DFT results

## dried a-SiO2 with strained, exposed Si atoms and 1.4 free OH groups per nm², O atom (bonded to H and O, and to Si of the surface; donating an H bond to O) of intact adsorbed H2O2, coverage 0.69 per nm²
r²SCAN ΔSCF on r²SCAN+rVV10 geometries results
remark: its lab check passed, but had no case like this; one small patch, and a learned potential made the glass; the surface is metastable, as it has a lower form; less sure, as electrons probably drifted into a level that the hole pulls down
BE(O 1s) relative to E_vac of the surface prior to adsorption (single-line experimental calibration): 541.65 eV
binding energy offset of the oxygen 1s photoemission peak from the substrate's own peak: 3.48 eV
final-state relaxation term in BE(O 1s) − BE(substrate O 1s): 0.08 eV